Computed values

hexagonal NF3 (P63mc), element: F, hole: whole / r2SCAN, with a whole hole / energy of the first inflection in the fluorine K-edge XANES in the full core-hole (FCH) approximation 687.2 eV / F K-edge first-peak energy with a full core hole 687.6 eV / σ_abs at the first F K-edge XAS peak (FCH) 2.587 Mb / F K-edge XANES main peak position with a full core hole 687.6 eV